{"formula": "BaCaMgAs2", "sg": "Cmc21", "xc": "r²SCAN+rVV10", "net magnetization [μB/atom]": 0.00}
{"formula": "La5AgS8", "sg": "I-4", "xc": "r²SCAN", "modulus of rigidity (G) [GPa]": 29, "Young's modulus of elasticity [GPa]": 75}
{"formula": "ferroelectric RDP (RbH2PO4)", "xc": "r²SCAN", "modulus of rigidity (G) [GPa]": 14, "Young's modulus of elasticity [GPa]": 35}
{"formula": "TaNiPt2", "sg": "Pmmn", "xc": "r²SCAN", "enthalpy of formation [eV atom⁻¹]": -0.70}
{"formula": "Cu2InBS4", "sg": "I-42m", "xc": "derived from AFQMC on cohesion (with the RPA's size correction)", "correlation energy contribution to cohesion [eV atom⁻¹]": 1.84}
{"formula": "Ho2CTe", "sg": "R-3m", "xc": "HSE", "remark": "4f levels left out", "calculated energy gap [eV]": 0.00}
{"formula": "Ca2TiO4", "sg": "I4/mmm", "xc": "HSE", "calculated energy gap [eV]": 3.44}
{"formula": "La2Rh5B4", "sg": "Fmmm", "xc": "r²SCAN", "mass density [g/cm3]": 8.85, "energy above the lowest-energy combination of other phases [meV atom⁻¹]": -18, "cohesive energy per atom [eV atom⁻¹]": 6.20, "density of states at the Fermi energy [per eV per atom]": 0.34}